formula  symmetry  case  theory  result
(111)-oriented cubic K2VBr6 surface  Fm-3m  17.6 Å thick film  DFT-LDA  electronic density of states near the Fermi level (within about 0.2 eV) 0.740 states/eV per atom; DOS spin polarization near EF 100 %; maximum atom-resolved spin moment 1.032 μB
monoclinic WSSe  Pm  -  rVV10  atomic volume 20.0 A^3/atom
tetragonal Rh3CoAl4  P4/mmm  neutral interstitial O atom, supercell size: 32 atoms, reference: pure elements  r2SCAN meta-GGA  ΔEf 0.79 eV
orthorhombic Mg2MnO3  Immm  Au-on-Mn substitution, 1 out of 6  HSE06 hybrid DFT  calculated maximum gap around the Fermi energy 1.687 eV; calculated energy gap between occupied and unoccupied states 1.687 eV; total spin moment per cell 4 μB; maximum atom-resolved spin moment 4.382 μB